First-principles data

tetragonal niobium(IV) oxide in I41/a, neutral missing O atom (site 1 of 2), 24-atom cell, Nb-rich growth conditions by LAK (remark: doubtful: it includes the strain energy of another functional's geometry) → energy of formation 1.69 eV